DFT results

PBEsol gives Li₂PdH₄ in I4/mmm a mean electron effective mass of 0.33 electron masses. revPBE+D3 gives Zn2SSe in P-4m2 (remark: without LO-TO splitting) a highest zone-center phonon frequency of 314 cm⁻¹.